Simulation summary

With r²SCAN+rVV10//rev-vdW-DF2, we obtain for the surface reaction BH3_ads → BH2_ads + H_ads on Mo(110) with 1.7 × 10¹⁴ cm⁻² of preadsorbed (CH3)3CN (1.75 nm² cell) (remark: the same calculation in rev-vdW-DF2 missed its lab check on clean surfaces' barriers; any barrier to entering the layer is left out) an energy of the transition state relative to the gas-phase reactant of -2.94 eV. Calculations on the reaction Ru(PhEt)(chd)* → Ru(cyclo[C(CHCH3)CHCHCHCHCH])(chd)* + H* on Ru(0001) precovered with 7.5 O per nm² (1.59 nm² cell, PhEt: ethylbenzene, chd: 1,3-cyclohexadiene) with rev-vdW-DF2 (remark: this method missed its lab check on clean surfaces' barriers; any barrier to entering the layer is left out) yield an energy of the transition state relative to the gas-phase reactant of -1.17 eV.